First-principles data

Task: estimate the r2SCAN result for CsNa2NbO4 (I-42m).
Answer: calculated smallest direct gap 4.546 eV

Task: estimate the WC result for Pb4HgS5 (I4).
Answer: hole mass (harmonic mean over directions) 0.340 m_e

Q: What does MS2 give for CsCl-type iron monosilicide (-1.5% [001] uniaxial strain, lateral dimensions fixed)?
A: The density of states within about 0.2 eV of the Fermi level is 0.086 states/eV per atom, the energy relative to the unstrained cell is 3.860 meV/atom and the uniaxial stress, positive in tension is -8.218 GPa.

Q: What does M08-HX give for Sr2CuCrO3S (Pmmn) (spins up-down-up-down)?
A: The net magnetic moment is 0.00 μB/atom.